| Formula | Space group | Theory | Result |
|---|---|---|---|
| CaMgAu2Si2 | P-3m1 | DFT (PBEsol) | volume 18.6 Å³ per atom |
| C4H5N3Se | P-1 | r2SCAN+D3(BJ) | lowest optical phonon at the zone centre (negative if imaginary) 29.50 cm⁻¹ |